| compound | theory | computed band gap [eV] |
|---|---|---|
| Ruddlesden–Popper K3Cd2F7 | HSE | 5.35 |